We ran r2SCAN ΔSCF on r2SCAN+rVV10 geometries on a C atom (bonded to 3 H and C; one of 3 alike) of intact adsorbed GaEt3 on bare MgO(100) (coverage 0.71 per nm²) (remark: its lab check passed, but had no case like this) and found that its C 1s binding energy (referenced to the vacuum level of the adsorbate-free surface, calibrated to one measured line) is 289.12 eV. When a C atom (in C2H5Zn; bonded to 3 H and C) of the adsorbed product of the step Si-H* + ZnEt2 → Si-ZnEt* + C2H6 on Si0.5Ge0.5(100)-(2×1), with one H on each dimer atom (coverage 0.82 per nm²) is calculated with PBEsol ΔSCF on r2SCAN+rVV10 geometries (remark: its lab check passed, but had no case like this; one random arrangement of the alloy; the product may have lower forms), the C 1s binding energy (referenced to the vacuum level of the adsorbate-free surface, calibrated to one measured line) is 289.26 eV.